gas-phase conversion of TiH$_{2}$Br$_{2}$ to TiH$_{3}$Br via protonolysis by H$_{2}$ with release of HBr by ωB97X-D3(BJ) -> length of the reacting Ti–Br bond in the first reactant 2.31 angstrom, Mayer's bond order for the reacting titanium-bromine bond in the first-listed reactant 1.17, Hirshfeld partial charge on the Ti atom of the first reactant 0.41 e, reacting H–H bond distance in reactant 2 0.76 angstrom, Mayer bond order (MBO) of the second reactant's reacting H–H bond 1.00